Simulation summary

[DFT (PBEsol)] intermetallic CrCu3 (#59), +2% biaxial strain in the (001) plane: average DOS within approximately ±0.2 eV of the Fermi level = 0.556 states/eV per atom, largest single-site spin moment (m_max) = 2.938 μB, strain energy per atom = 6.446 meV/atom, mean in-plane normal stress in the tension-positive convention = 4.403 GPa
[MACE-MPA-0 (machine-learned potential)] intermetallic MnFe15 (#221): formation energy from the elements = 0.0 eV/atom
[SevenNet-l3i5 (machine-learned potential)] PdCu6Ge (P-6m2): formation energy from the elements = 0.0 eV/atom
[DFT (PBEsol)] intermetallic Fe4PtNi (#65): net magnetization = 1.8 μB/atom
[HSEsol] γ-selenium dioxide, -1% biaxial strain in the (001) plane: theoretical Eg^dir = 5.315 eV
[r²SCAN+rVV10] HgSeSnTe (#38): average DOS within approximately ±0.2 eV of the Fermi level = 0.354 states/eV per atom
[PET-OMat-S (machine-learned potential)] Mo2N2NbSi (#99): formation energy from the elements = -0.2 eV/atom
[TASK] SnInScTe4 (tin indium scandium telluride), 2D form: theoretical E_gap = 0.3 eV
[DFT (PBEsol)] Fe4Pt4Ni (I4/mmm): volume = 13 Å3/atom
[MACE-MPA-0 (machine-learned potential)] Hg3Pb2S2Te3 (#8): lowest q = 0 optical phonon frequency ν_opt (minus sign if imaginary) = 15.34 1/cm
[DFT (PBEsol)] Sr2ScRuO6 (strontium scandium ruthenium oxide) (#123): volume = 13 Å3/atom
[PET-OMat-S (machine-learned potential)] Co2Cu4Al (R3m): formation energy from the elements = 0.0 eV/atom
[DFT (r2SCAN)] Pb6S3Se4Sn (#8): theoretical Eg^dir = 0.317 eV
[MACE-MPA-0 (machine-learned potential)] intermetallic PtFeNi4 (#47): incompressibility = 208 GPa
[GW (G₀W₀@HSE06)] AlAs7Ga2In5P (#6), -3% biaxial strain in the (100) plane: theoretical E_gap = 0.9 eV
[DFT (r2SCAN)] intermetallic MgTi2Ga (#119): theoretical E_gap = 0.0 eV
[DFT (r2SCAN)] BiS2 (C2/m): me* = 0.54 m0
[PET-MAD-S 1.6+D3(BJ) (machine-learned potential)] Ga2In4Se3Te3 (#156), +2.4% biaxial strain in the (0001) plane, other dimensions held: strain energy per atom = 9.163 meV/atom, mean in-plane normal stress in the tension-positive convention = 1.901 GPa
[DFT (r2SCAN)] Ba2SrCl6 (P-62m): mass density = 3.807 g cm⁻³, average nearest-neighbor distance ⟨dNN⟩ = 3.107 Å, length of lattice vector a = 8.036 Å, lattice constant c = 4.485 Å, average first-shell bond length around the Cl site = 3.430 Å
[rVV10] 15R-zinc sulfide: formation energy from the elements = -0.9 eV/atom [measured: ZnS (sphalerite, F-43m): formation enthalpy -202.9 kJ/mol, or -1.051 eV/atom (298 K)]
[hybrid DFT (HSE06)] intermetallic CrPt2Al4 (#166): average DOS within approximately ±0.4 eV of the Fermi level = 0.147 states/eV per atom, largest single-site spin moment (m_max) = 3.531 μB
[SevenNet-l3i5 (machine-learned potential)] Co7RhNi2 (P3m1): volume = 11 Å3/atom
[r²SCAN-L] MnIn2SnO6 (manganese indium tin oxide) (#146), -1.5% biaxial strain in the (10-10) plane: net magnetization = 0.5 μB/atom
[hybrid DFT (HSE06)] ordered Al2Te1.5S1.5 (#8): theoretical E_gap = 3.2 eV
[v2-sregTM] intermetallic BaAuZn2Pb (#107), on the lattice of BaAuZn2Ge: theoretical E_gap = 0.0 eV
[HSEsol] cadmium diarsenide (#98), -0.8% biaxial strain in the (100) plane: theoretical Eg^dir = 1.468 eV
[TPSS] Cd5S3Se3Zn (#156), -1.5% biaxial strain in the (10-10) plane: theoretical E_gap = 0.9 eV
[r²SCAN+D3(BJ)] Mo2S5Te3W2 (#156), -2.4% uniaxial strain along [11-20], other dimensions held: theoretical Eg^dir = 0.828 eV
[DFT (r2SCAN)] intermetallic Sr4Ni3PdIn4 (#6), +2% biaxial strain in the (010) plane: volume = 24 Å3/atom
[TASK] Be3Pb3S2Se4 (#8), -0.75% uniaxial strain along [010] (remark: doubtful): me* = 1.06 m0
[r²SCAN0] zinc pyrophosphate (#14): theoretical Eg^dir = 7.617 eV
[DFT (PBEsol)] D019 Fe3Ga, spins 120° order: net magnetization = 0.0 μB/atom